Calculated properties

| Compound | Case | Functional | Remark | Bader charge of the Pt atom (defect charge +6) [e] |
|---|---|---|---|---|
| t-zirconium dioxide | point defect Pt_Zr | DFT (r2SCAN) | this charge state isn't settled | 2.13 |